Calculated properties

We ran r²SCAN on Zr at the Σ11 symmetric tilt grain boundary of bcc Mo with boundary plane (332) and tilt axis [1-10] (Mo substitutional site, 3.8 Å off the boundary plane, 1 solute/0.93 nm²) (remark: this method missed its lab check) and found that its E_seg relative to a substitutional site in bulk Mo (negative if bound) is 0.01 eV.